Computed values

Ba3 In2 P4 (C2/c) / GGA-PBEsol / formation energy per atom -0.8 eV/atom
Be1 Mg6 Se3 Te4 (R3m) / PET-MAD-S 1.6 (machine-learned potential) / formation energy per atom -1.1 eV/atom
Se3 Sn1 Te1 Zn3 (R3m) / r2SCAN+SOC (remark: doubtful: it includes the strain energy of another functional's geometry) / formation energy per atom -0.6 eV/atom
Cd1 K1 Na1 Se2 (I-4m2) / HSE (remark: doubtful: it includes the strain energy of another functional's geometry) / formation energy per atom -1.0 eV/atom